First-principles data

wurtzite AlN with Lu on 8.33% of the cation sites, stress-free, one quasi-random Al44Lu4N48 cell, lowest unconstrained path found for polarization reversal in 48 formula units by r2SCAN+rVV10 => volume per cation site (at the transition state) 21.96 Å³, c/a ratio (at the transition state) 1.591, theoretical band gap (at the transition state) 4.0 eV
vacancy-compensated Be-doped Pca2₁ HfO2, Be on 3.12% of cation sites and vacancies on 1.56% of O sites, (111)-oriented film at 0% biaxial strain, single Hf31BeO63 special quasirandom structure by r2SCAN+rVV10 => volume per cation site 33.09 Å³, mean polar displacement of the anions from their fluorite sites 0.268 Å, mean in-plane stress (positive if tensile) -0.3 GPa
polar o-ZrO2 with 12.5% of the cations replaced by Te, cell relaxed to zero stress, single Zr28Te4O64 SQS, all units switched together through Pbcm, oxygen penetrating the cation planes by r2SCAN+rVV10 => volume per cation site (at the transition state) 34.20 Å³, theoretical band gap (at the transition state) 3.5 eV
polar o-Hf0.5Zr0.5O2 with 6.25% of the cations replaced by Ti, (111)-oriented film at -3% biaxial strain, single Hf15Zr15Ti2O64 special quasirandom structure by r2SCAN+rVV10 => volume per cation site 32.03 Å³, mean polar displacement of the anions from their fluorite sites 0.308 Å, mean in-plane stress (positive if tensile) -13.5 GPa
charge-compensated Al/Ti co-doped polar orthorhombic ZrO2 (Pca2_1) with Al on 12.5% and Ti on 6.25% of cation sites and vacancies on 3.12% of O sites, relaxed lattice parameters and positions (zero stress), one Zr26Al4Ti2O62 SQS, no configurational averaging by r2SCAN+rVV10 => volume per cation site 33.27 Å³, mean polar displacement of the anions from their fluorite sites 0.197 Å
Ce:ZrO2 in the antipolar Pbca phase, 6.25 cation% Ce, relaxed lattice parameters and positions (zero stress), one Zr30Ce2O64 SQS, no configurational averaging by r2SCAN+rVV10 => volume per cation site 34.12 Å³
polar orthorhombic (Pca21) HfO2 with Al on 6.25% of the cation sites and compensating vacancies on 1.56% of the O sites, (001) film at +1% biaxial strain, one quasi-random Hf30Al2O63 cell by r2SCAN+rVV10 => volume per cation site 33.32 Å³, mean polar displacement of the anions from their fluorite sites 0.230 Å, mean in-plane stress (positive if tensile) 4.2 GPa
Mg-doped orthorhombic Pbcn HfO2 with 3.12% of cation sites doped and charge-compensating O vacancies on 1.56% of O sites, in-plane lattice fixed to the polar phase's (001) plane at -1% biaxial strain, most stable orientation of this phase, one Hf31MgO63 special quasirandom structure by r2SCAN+rVV10 => volume per cation site 36.25 Å³, mean in-plane stress (positive if tensile) 0.6 GPa
wurtzite-type AlN substituted with calcium on 18.8% of the cation sites and compensating nitrogen vacancies on 6.25% of the nitrogen sites, relaxed lattice parameters and positions (zero stress), one Al39Ca9N45 SQS, no configurational averaging by r2SCAN+rVV10 => volume per cation site 22.60 Å³, c/a ratio 1.542, mean internal parameter u 0.4086
wurtzite GaN with 8.33% Lu on the cation sublattice, (0001) film under -2% biaxial strain, one quasirandom Ga44Lu4N48 supercell, lowest of the unconstrained polarization-reversal paths found, 48 f.u. reversed by r2SCAN+rVV10 => volume per cation site (at the transition state) 23.27 Å³, c/a ratio (at the transition state) 1.709, theoretical band gap (at the transition state) 2.4 eV
tetragonal (P42/nmc) phase of Hf0.5Zr0.5O2 doped with Gd on 6.25% of cation sites, with 1.56% of the O sites vacant for charge compensation, in-plane lattice fixed to the polar phase's (001) plane at -3% biaxial strain, most stable orientation of this phase, one Hf15Zr15Gd2O63 special quasirandom structure by r2SCAN+rVV10 => volume per cation site 32.77 Å³, mean in-plane stress (positive if tensile) -9.7 GPa
wurtzite Al0.67Sc0.33N with 4.17% Y on the cation sublattice, stress-free, single Al30Sc16Y2N48 special quasirandom structure, lowest-barrier path found without constraints for polarization reversal in 48 formula units by r2SCAN+rVV10 => volume per cation site (at the transition state) 23.65 Å³, c/a ratio (at the transition state) 1.480, theoretical band gap (at the transition state) 2.8 eV
polar orthorhombic (Pca21) ZrO2 with Ge on 6.25% of the cation sites, stress-free, one quasi-random Zr30Ge2O64 cell, lowest unconstrained path found for polarization reversal in 32 formula units by r2SCAN+rVV10 => volume per cation site (at the transition state) 33.87 Å³, theoretical band gap (at the transition state) 4.4 eV
polar o-phase (Pca21) ZrO2 containing uncompensated O vacancies at a site concentration of 4.69%, mechanically free Zr32O61 cell, single-domain switching by way of Pbcm, oxygen traversing the cation layers by r2SCAN+rVV10 => volume per cation site (at the transition state) 32.47 Å³, theoretical band gap (at the transition state) 1.9 eV
tetragonal (P42/nmc) Hf0.5Zr0.5O2 with Ga on 6.25% of the cation sites and compensating vacancies on 1.56% of the O sites, clamped to the polar phase's (001) plane at -3% biaxial strain, in its own lowest orientation, one quasi-random Hf15Zr15Ga2O63 cell by r2SCAN+rVV10 => volume per cation site 32.46 Å³, mean in-plane stress (positive if tensile) -8.4 GPa
vacancy-compensated Mg-doped Pca2₁ HfO2, Mg on 9.38% of cation sites and vacancies on 4.69% of O sites, relaxed lattice parameters and positions (zero stress), one Hf29Mg3O61 SQS, no configurational averaging by r2SCAN+rVV10 => volume per cation site 32.87 Å³, mean polar displacement of the anions from their fluorite sites 0.232 Å